Within r²SCAN+rVV10, a chemically disordered alloy of Cr0.048Hf0.952Se2 (space group P-3m1) is found to have a mean absolute spin magnetic moment within Cr atomic spheres of 2.89 Bohr magnetons.

Within r²SCAN, a chemically disordered alloy of Fe0.75Ti0.25B (space group Pnma) is found to have a mean absolute spin magnetic moment within Fe atomic spheres of 2.12 Bohr magnetons.